First-principles data

We ran rev-vdW-DF2 on the band of the symmetric N-H stretch of NH2 bonded to Si (4 modes per cell) at the reacting site after the step N-H* + HfCl4 → N-HfCl3* + HCl on α-cristobalite SiO$_2$(101) surface with 4.9 NH$_2$/nm² (A$_{cell}$ = 1.6 nm²) (remark: one of several forms of this termination; the product may have lower forms) and found that its mean length of the bonds involved in the stretch is 1.025 angstrom.